Simulation summary

Q: What does DFT-HSE06 give for the Co_Ti defect in anatase titania (charge state 0, total spin 1/2, approximate point group C2v) (remark: a lower, rearranged state exists)?
A: The net spin on all the Co atoms is 0.94 electrons, the net spin on all the O atoms is 0.06 electrons and the net spin on all the Ti atoms is 0.01 electrons.

Q: What does r2SCAN on HSE06 geometries give for Co on La's site in hexagonal La2O3 (P-3m1) (charge 0, spin 2, about Cs symmetry)?
A: The net spin on all the Co atoms is 2.98 electrons, the net spin on all the La atoms is 0.04 electrons and the net spin on all the O atoms is 0.98 electrons.